Simulation summary

With r²SCAN+rVV10 with HSE06 band edges, we obtain for a vertical MoS₂/WSeS heterostructure of monolayers (remark: this method failed a lab check: barrier for holes) a VBO (WSeS relative to MoS₂) of 0.329 eV. With r²SCAN+rVV10 with HSE06 band edges, we obtain for a vertical In2Se3-tet/SnS₂ heterostructure of monolayers (remark: this method failed a lab check: barrier for holes) a VBO (SnS₂ relative to In₂Se₃-tet) of -1.87 eV.